{"formula": "pre-reactive complex for the protonolysis reaction W(CH3)6 + HCOOH → W(HCOO)(CH3)5 + CH4 in the gas phase", "case": "spin-zero state", "xc": "ωB97X-D3(BJ)", "ΔS with respect to the free reactants at 298 K and 1 bar [J/(mol K)]": -190.0, "Hirshfeld partial charge summed over the first reactant's atoms [e]": -0.19}
{"formula": "gas-phase NiHCl···SiH4 adduct formed prior to ligand exchange to NiH2 and SiH3Cl", "case": "spin multiplicity 3", "xc": "ωB97X-D3(BJ)", "ΔS with respect to the free reactants at 298 K and 1 bar [J/(mol K)]": -123.5, "length of the additional Ni-Si bond between the two reactants [angstrom]": 2.46, "Ni–Si Mayer BO (additional inter-reactant bond)": 0.39, "length of the additional Ni-H bond between the two reactants [angstrom]": 1.95, "Ni–H Mayer BO (additional inter-reactant bond)": 0.18, "Hirshfeld partial charge summed over the first reactant's atoms [e]": -0.22}
{"formula": "the reactant complex of the gas-phase ligand exchange SiHCl2CH3 + Al(CH3)3 → SiHCl(CH3)2 + Al(CH3)2Cl", "case": "singlet", "xc": "ωB97X-D3(BJ)", "ΔS with respect to the free reactants at 298 K and 1 bar [J/(mol K)]": -161.1, "Hirshfeld partial charge summed over the first reactant's atoms [e]": 0.20}
{"formula": "gas-phase SiH3F···BH3 adduct formed prior to ligand exchange to SiH4 and BH2F", "case": "spin-zero state", "xc": "ωB97X-D3(BJ)", "ΔS with respect to the free reactants at 298 K and 1 bar [J/(mol K)]": -131.7, "length of the additional Si-B bond between the two reactants [angstrom]": 2.13, "Si–B Mayer BO (additional inter-reactant bond)": 0.40, "length of the additional H-B bond between the two reactants [angstrom]": 1.24, "H–B Mayer BO (additional inter-reactant bond)": 0.59, "Hirshfeld partial charge summed over the first reactant's atoms [e]": 0.13}